Calculated properties

When BaZrO3 (perovskite) (coherently strained (111) film, biaxial ε∥ = 0%, C2/m symmetry) is calculated with r2SCAN+rVV10 (remark: not checked against measurements; its symmetry isn't settled), the Zr effective coordination number is 6, the Δr_max(Zr) from the ideal site is 0.00 Å and the Δr_max(O) from the ideal site is 0.10 Å.

We ran B2GP-PLYP-D3(BJ)//ωB97X-D3(BJ) on GeI2⁺ formation from gas-phase GeI3 (e⁻ + GeI3 → GeI2⁺ + I + 2e⁻) (remark: not checked against measurements) and found that its 0 K thermochemical threshold energy is 9.98 eV.

We ran r2SCAN on an In atom (neighbours O at 2.10, 2.11, 2.12, 2.14 and 2.15 Å; nearest metal In at 3.09 Å) in a-InGaZnO4 (low density, 4.75 g/cc) (sample 7, generated by quenching, no defect introduced) (remark: not checked against measurements; a learned potential made the glass) and found that its initial-state In 1s binding energy relative to the average for indium in the defect-free film is -0.32 eV.

We ran HISS on an unsaturated bond on a C atom bonded to three Si atoms, close to the interface of SiO2 on 4H-SiC(11-20) (0.8 Å into the 4H-SiC from interface 2, total charge 0, reaction: C• + H2 → C-H + H) (remark: one path at one site in one model; the same calculation in HSE06 missed its lab check) and found that its forward activation energy is 0.99 eV, its ETS − EFS is 0.81 eV and its reaction energy is 0.18 eV.

When the reaction SiMe3(NMe2) → C5H14NSi* + H* (by C-H scission; SiMe3(NMe2) = (dimethylamino)trimethylsilane) on Co(0001) at full monolayer H* coverage on fcc sites (10 Pa gas pressure, 0.84 nm² cell) is calculated with transition-state theory on r2SCAN+rVV10 (remark: this method missed its lab check on sticking probabilities; another reaction may be faster; assumes that the H is carried off; its electronic state is in doubt), the log10(r_net / s⁻¹) per site at 150 °C, competing reactions neglected is -16.0, the log10(r_net / s⁻¹) per site at 250 °C, competing reactions neglected is -12.9, the log10(r_net / s⁻¹) per site at 350 °C, competing reactions neglected is -10.8 and the log10(r_net / s⁻¹) per site at 450 °C, competing reactions neglected is -9.3.

When the reaction Ti(CH3NCH2)(N(CH3)2)Cl2* → Ti(N(CH3)2)Cl2* + CH3NCH2* on Si/Ti-terminated C54-TiSi2(131) (axes a < b < c) is calculated with r2SCAN+rVV10//rev-vdW-DF2 (remark: the same calculation in rev-vdW-DF2 missed its lab check), the intrinsic activation energy of the surface step, from the adsorbed reactant is 0.26 eV.

We ran ωB97X-D3(BJ) on gaseous Al(NMe3) (name: (trimethylamine)aluminium) and found that its ZPVE is 3.343 eV.

We ran HSE06 + one-dimensional multiphonon theory on Mn_Si in silicon (Si) (μ_tot(q = +1) = 2 μB, μ_tot(q = 0) = 3 μB) (remark: may be a broken-symmetry spin state; from an extrapolated curve; such values missed their lab check badly, and real capture can be far faster) and found that its σp (direct multiphonon, 300 K, q = 0) is 4.3e-15 cm², its σp (direct multiphonon, 150 K, q = 0) is 2.2e-15 cm², its σp (direct multiphonon, 450 K, q = 0) is 5.3e-15 cm², its hole capture coefficient Cp at 300 K by direct multiphonon capture, initial charge state 0 is 6.6e-08 cm³/s and its thermal activation energy of σp near 300 K, hole capture by the defect in charge state 0 is 0.02 eV.